DFT results

r2SCAN+D3(BJ)-ATM predicts that the (100) surface of CrB-type NbB [Cmcm] (4.9 Å film) has a density of states within about 0.2 eV of the Fermi energy of 0.643 states/eV per atom. r²SCAN gives a (110) film of Ta3NbMn2 (about 9 Å thick ({110} on the underlying cubic axes), with Re for the outermost Mn) a density of states within about 0.2 eV of the Fermi energy of 0.788 states/eV per atom.